Calculated properties

At the HSE03 level, neutral platinum on the silver site (site 5 of 7) in Ag14 Pd1 Pt1 (Amm2) (32-atom supercell) shows a N(E) within ~0.4 eV of E_F of 0.288 states/eV per atom.
According to r2SCAN+D3(BJ), a (001)-oriented surface of Pd1 Si1 Ti1 (Pnma) (11.0 Å thick layer) has a surface energy σ of 2.83 J m⁻².